Simulation summary

AlNi4U (space group F-43m), neutral nickel-on-aluminum antisite defect (Ni_Al), 24-atom supercell, referenced to the pure elements by SevenNet-0 (machine-learned potential) -> defect formation energy 0.27 eV